formula & symmetry & system & functional & remark & surface energy [J/m2] \\
\hline
Ta$_3$Mo$_2$Fe(110) & P4/mmm & 8.9 Å film & TM & doubtful: it includes the strain energy of another functional's geometry & 3.10 \\